DFT results

| crystal | symmetry | system | method | remark | result |
|---|---|---|---|---|---|
| InGaPAs | P3m1 | +3.6% shear strain between [1-100] and [11-20] | PBE | - | E_strain 3.109 meV/atom; shear stress τ 1.132 GPa |
| W-Ru-Ir-Co compound WRuIrCo | Pmmm | +1.5% uniaxial strain along [100] | PBEsol | - | wavenumber of the lowest-lying optical phonon at the Brillouin zone centre (negative if imaginary) 98.02 cm^-1 |
| Ge3S2Se | P-3m1 | - | PET-OMAD-S (machine-learned potential) | without LO-TO splitting | top zone-centre optical mode 240 cm^-1 |
| scandium gallium aluminum selenide (Sc2GaAlSe6) | Cm | - | r2SCAN | - | volume 24 Å³ per atom |
| YScInN3 | P-3m1 | P-3m1 order with 33% unlike pairs | PBE | - | crystal density 6.149 g/cc; average nearest-neighbor distance 2.339 Å; unit-cell parameter a 3.356 Å; c-axis lattice parameter 16.10 Å |
| karrooite (MgTi2O5) | Cmcm | +6.75% shear strain between [010] and [001] | CHGNet 0.3.0 (machine-learned potential) | - | E_strain 9.003 meV/atom; shear stress τ 3.648 GPa |
| Ni-Ag-Sn compound Ni3Ag3Sn2 | Pmm2 | - | PBE | - | density of states within about 0.2 eV of the Fermi energy 0.612 states/eV per atom |
| Mg2Hg3STe4 | Cm | on the lattice of Mg2Cd3STe4 | HSE06@PBE | - | calculated electronic band gap 0.9 eV |
| cadmium zinc aluminum oxide (CdZnAl4O8) | F-43m | - | RPBE | doubtful | hole eff. mass (directional harmonic avg.) 0.900 m0 |
| hafnium zirconium selenide (HfZrSe4) | - | two-dimensional crystal, +2.4% uniaxial strain in its plane, at right angles to a shortest lattice vector | PBEsol | - | hole eff. mass (directional harmonic avg.) 0.161 m0; E_strain 4.471 meV/atom; in-plane uniaxial stress (+ tensile, − compressive) 1.546 N/m |
| platinum palladium ruthenium silicide (Pt2PdRuSi4) | Pm | - | WC | doubtful: it includes the strain energy of another functional's geometry | ΔH_f -0.7 eV/atom |
| BaTeF6 | Fdd2 | +2% uniaxial strain along [010] | PET-OMat-S (machine-learned potential) | - | E_strain 0.245 meV/atom; σ (uniaxial, tension positive) 0.389 GPa |
| TiCrN2 | P3m1 | - | PBE | - | density of states within about 0.2 eV of the Fermi energy 0.668 states/eV per atom; Fermi velocity averaged over the Fermi surface 3.348 10⁵ m/s; spin polarization near E_F -18.25 %; maximum site-projected spin moment 2.115 μB |
| lead calcium iron oxide (Pb2CaFeO4) | Pmmm | - | r2SCAN | - | magnetic moment per atom 0.5 μB per atom |
| VSe | Cmcm | at 2 GPa | PBE | - | magnetic moment per atom 0.0 μB per atom |
| Tl | P6_3/mmc | +1% biaxial strain in the (0001) plane | PBE | doubtful: the k-mesh, or the interpolation on it, may be too coarse; without LO-TO splitting | top zone-centre optical mode 80 cm^-1 |